Simulation summary

Calculations on InEt3 adsorbed on α-cristobalite SiO2(101) with 4.9 single silanols per nm² (non-dissociative adsorption, θ = 0.61 nm⁻²) with HSE06-D3//r2SCAN+rVV10 (remark: the same calculation in r2SCAN+rVV10 missed its lab check) yield a binding energy to the surface (negative if bound) of -1.06 eV.

With RPBE-D3//r2SCAN+rVV10, we obtain for VCl$_4$ adsorbate on a hydroxylated α-Al$_2$O$_3$(0001) surface with a bridging OH coverage of 15.3 per nm² (non-dissociative adsorption, θ = 0.73 nm⁻²) (remark: not checked against measurements; a bond of the surface opens) a binding energy to the surface (negative if bound) of -1.66 eV.

Calculations on Cl$_2$ adsorbed on Cl-terminated Si(100)-(2×1) with one Cl per dimer atom (non-dissociative adsorption, θ = 0.85 nm⁻²) with rev-vdW-DF2//r2SCAN+rVV10 (remark: not checked against measurements; at best metastable, as a reacted form is lower in r2SCAN+rVV10) yield a binding energy to the surface (negative if bound) of -0.16 eV.